formula; symmetry; case; lab value; functional; remark; result
MgLaTl; P-62m; -; -; PET-OMat-S (machine-learned potential); -; "shear modulus (Hill average) 28.55 GPa; Young's modulus (Hill average) 70.59 GPa; elastic constant C11 72.28 GPa; elastic constant C12 28.44 GPa; elastic constant C13 29.68 GPa; elastic constant C33 82.20 GPa"
TiSSe; P-6m2; -; -; PBE+D3(BJ); -; "lattice constant a 3.376 Å; lattice constant c 11.94 Å"
CuPt-ordered In0.5Ga0.5Sb(11-20) slab; -; film 4.5 angstroms in thickness; bulk In0.5Ga0.5Sb (alloy, F-43m): band gap = 0.43 eV; PBE; -; computed band gap 1.01 eV
BrI2Na3(11-20) slab; P-6m2; film 4.3 angstroms in thickness; -; PBE+D3(BJ); doubtful: it includes the strain energy of another functional's geometry; surface energy 0.30 J/m2
AlGa3N2P2; P3m1; O-on-N substitution (O_N) (next to 3 Al and 1 Ga), substitution level 1/8; -; PBE+D3(BJ); doubtful: it includes the strain energy of another functional's geometry; substitution energy -1.62 eV
aluminum vanadate; I-4m2; -; -; LDA; -; computed smallest direct gap 0.708 eV
alpha-PbO2-type tin dioxide(100) slab; -; film 9.6 angstroms in thickness; SnO2 (P42/mnm): ionisation energy = 7.9 eV (valence band maximum relative to vacuum); PBEsol; -; ionization energy 7.75 eV
ordered Sn0.5Si0.5O2(100) slab; Pmn21; film 5.9 angstroms in thickness; -; PBE0@PBE; -; computed band gap 3.86 eV